Simulation summary

atomic O adsorbed on bare wurtzite ZnO(10-10), θ = 0.75 nm⁻² by r²SCAN+rVV10 (remark: a bond of the surface opens) → min. d(O–Zn), adsorbate O to surface Zn 1.86 Å, shortest bond from adsorbed O to substrate O 1.50 Å